DFT results

formula & symmetry & system & theory & result \\
\hline
barium chromate(V) (Ba3Cr2O8) & C2, #5 & (001) slab, outermost layer Ba, subsurface 3 O, from the bulk band edges & r2SCAN+U & electron affinity χ 1.83 eV \\
YCrB4 & Pbam, #55 & (100) slab, outermost layer B (out of YCrB2), subsurface B, YCrB (out of YCrB2) and B & DFT-r2SCAN & tensile surface stress τ averaged over in-plane directions 1.0 N/m \\